At the MACE-MPA-0 (machine-learned potential) level, MgPtV6 [Pm-3, No. 200] shows a bulk modulus K of 138 GPa.
At the PET-OMAD-S (machine-learned potential) level, CaPtBN [P4/nmm] shows a bulk modulus K of 147 GPa.
According to DFT (PBEsol), Cu4Sc3YSi4 [C2/m, No. 12] has a bulk modulus K of 111 GPa.
At the rVV10 level, Sr2SBr2 [R-3m] shows a bulk modulus K of 23 GPa.
According to rVV10, Sn2ReS2Se4 [P3m1, No. 156] has a bulk modulus K of 33 GPa.
According to hybrid DFT (HSE06), GaInCa2N2 [P4mm, No. 99] has a bulk modulus K of 79 GPa.
At the rVV10 level, VTiS3Se [P3m1] shows a bulk modulus K of 40 GPa.
According to PET-MAD-S 1.6 (machine-learned potential), YAgS2 [P-421m] has a bulk modulus K of 70 GPa.
At the rVV10 level, PtCoSe4 [P2/m, No. 10] shows a bulk modulus K of 62 GPa.
According to PET-OMat-S (machine-learned potential), Mn4ZrHf [F-43m, No. 216] has a bulk modulus K of 142 GPa.
According to PET-OMAD-S (machine-learned potential), MgCrO4 [Cmcm] has a bulk modulus K of 65 GPa.
At the PET-MAD-S 1.6 (machine-learned potential) level, KCs2I3 [P-3m1, No. 164] shows a bulk modulus K of 10 GPa.
At the DFT (PBEsol) level, NiCrSe2 [P-31m, No. 162] (remark: not the ground state) shows a bulk modulus K of 98 GPa.
At the DFT (PBEsol) level, SrCaMgAsBi [Cmc21] shows a bulk modulus K of 38 GPa.
According to PET-OMat-S (machine-learned potential), CdAg2SiSeTe3 [Cm, No. 8] has a bulk modulus K of 40 GPa.
At the PET-MAD-S 1.6 (machine-learned potential) level, BaGeS2 [Pm, No. 6] shows a bulk modulus K of 42 GPa.
At the DFT (PBEsol) level, Zr3AgAu5Al3 [Imm2] shows a bulk modulus K of 146 GPa.
According to DFT (PBEsol), ZnAgCaSi2 [I-4m2, No. 119] has a bulk modulus K of 84 GPa.
According to PET-OMat-S (machine-learned potential), SnCo8 [I4/mmm, No. 139] has a bulk modulus K of 162 GPa.
At the DFT (PBEsol) level, AuSrBaAs [F-43m, No. 216] shows a bulk modulus K of 45 GPa.
At the PET-OMat-S (machine-learned potential) level, InSnAu4 [Cmmm, No. 65] shows a bulk modulus K of 81 GPa.
At the PET-OMat-S (machine-learned potential) level, Zr5HfN2 [C2, No. 5] shows a bulk modulus K of 137 GPa.
According to PET-MAD-S 1.6+D3(BJ) (machine-learned potential), CdMgSeTe [I212121] has a bulk modulus K of 43 GPa.
According to DFT (r2SCAN), IrCoTa2Zr2Si4 [C222, No. 21] (remark: doubtful) has a bulk modulus K of 175 GPa.